Calculated properties

c-elemental silicon, Al(Si)-Au(Si) complex, charge -1, spin 1/2, about Cs symmetry, nucleus: Si with 3 Si at 2.32 to 2.37 Å and 1 Au at 2.40 Å, with the most spin, mean of 2 alike by hybrid DFT (HSE06) (remark: the isotropic part lacks core polarization) → A_iso(²⁹Si) -93.1 MHz, anisotropic part b of the silicon-29 hyperfine interaction (where A∥ = a + 2b) -22.8 MHz